DFT results

With r2SCAN+rVV10 shifted to the HSE06 gap, we obtain for NaSbBr4 (C2) a 589 nm refractive index along an indicatrix axis inclined at 23° to a of 2.23, a RI at 589 nm (along b) of 2.25 and a refractive index (589 nm, 33° from c) of 2.35.
Calculations on Na2TlRhCl6 (#146) with r2SCAN+rVV10 shifted to the HSE06 gap yield a n⊥c (λ = 589 nm) of 2.03 and a refractive index at 589 nm for light polarized along c of 2.05.